{"formula": "NO3CBF4", "sg": "Cm", "xc": "BSE on r²SCAN", "N K-edge XLD [Mb]": 25.95, "BSE depth of the lowest-energy N K-edge XAS peak below the CBM [eV]": 8.5}